Compound & Space group & Case & Functional & Remark & Defect formation energy [eV] \\
\hline
F6 Fe1 Li1 Ra1 & P312 & neutral radium self-interstitial (Ra(i)), vs. pure elements, 27 atoms/cell & mBEEF & doubtful: it includes the strain energy of another functional's geometry & -2.4 \\
Ag1 As2 Au1 Ba2 & P-6m2 & neutral silver vacancy (V(Ag)), vs. pure elements, 24 atoms/cell & DFT-LDA & doubtful: it includes the strain energy of another functional's geometry & 0.8 \\